Computed values

BaYCo4O7 (Cm); r2SCAN+U; net magnetization: 0.08 μB/atom
K2PtI6 (potassium iodoplatinate) (P4/mnc, No. 128); r2SCAN; net magnetization: 0.00 μB/atom
KCrF3 (potassium chromium trifluoride) (P4/mmm, No. 123); r2SCAN+U; ρ_calc: 3.39 g/cm^3; energy relative to the most stable decomposition products: 72 meV/atom
Li3PtTl (R3m, No. 160); r2SCAN; volume per atom: 16.3 Å³/atom
GaNi6Tc (P4/mmm, No. 123); r2SCAN; ρ_calc: 9.60 g/cm^3; energy relative to the most stable decomposition products: 60 meV/atom; atomisation energy per atom: 4.73 eV atom⁻¹; DOS(E_F): 0.72 per eV per atom
NbTeSeBr2 (C2/m); HSE06; calculated bandgap: 1.18 eV
Li2TiO3 (lithium metatitanate) (Cmc2_1, No. 36); PBE; ρ_calc: 2.66 g/cm^3; energy relative to the most stable decomposition products: 24 meV/atom; atomisation energy per atom: 5.59 eV atom⁻¹; vs lab value: Li2TiO3 (C2/c): density = 3.43 g/cm³
Hg2Li4Mg3 (C2/m, No. 12); r2SCAN; ρ_calc: 4.98 g/cm^3; energy relative to the most stable decomposition products: 28 meV/atom; atomisation energy per atom: 1.61 eV atom⁻¹; DOS(E_F): 0.30 per eV per atom